DFT results

AM05 gives monoclinic Ga4Al4As6BiSb in Pm (remark: doubtful: it includes the strain energy of another functional's geometry) an energy of mixing ΔE_mix (reference states: Ga2Al2As3Sb and Ga2Al2As3Bi, both in space group R3m) of 1.031 meV atom⁻¹.